First-principles data

compound & symmetry & system & theory & remark & result \\
\hline
Na$_2$Nd$_2$PtO$_6$(11-1) surface & C2 & - & r²SCAN & may be polar & surface energy 1.5 J/m2 \\
Cd$_5$Te$_4$Se & P3m1 & $\mathrm{F_{i}}$ defect & r2SCAN+rVV10 & may include the filling of a band & binding energy of one added F atom 1.97 eV \\
Ca3Cu3Ga8 & Immm & (123) surface & r²SCAN & - & surface energy 1.0 J/m2 \\
Bi$_2$(SeO$_3$)$_3$ & P2$_1$/c & - & r²SCAN & - & depth of the self-trapped hole's level 1.85 eV; hole self-trapping energy 0.66 eV \\
CrFe$_3$ & Pm-3m & - & r²SCAN & - & density 7.63 g/cm³; energy above competing phases 156 meV/atom; cohesive energy 4.21 eV/atom; states at Fermi level 0.75 per eV per atom \\
GeSiS$_4$ & I-4 & $\mathrm{Fe_{Ge}}$ defect & the study of a defect (r2SCAN, against HSE06's band edges) & - & defect's formation energy in mid-gap, under the growth that favours it 0.95 eV \\
CsNd$_2$CuS$_4$ & Cmcm & carriers: holes & HSE & without spin-orbit coupling & hole mass in HSE06, in the lightest direction 1.20 mₑ; hole mass in HSE06, in the heaviest direction 5.25 mₑ; assured density-of-states mass of the holes in HSE06 3.16 mₑ; complexity factor of the holes in HSE06 1.9; assured complexity factor of the holes in HSE06 1.9; least vertical distance from the holes' band to the next, near its edge, in HSE06 0.00 eV \\
AgCu$_2$AsTe$_4$ & I-42m & - & r2SCANh & - & density 6.10 g/cm³; energy above competing phases 7 meV/atom \\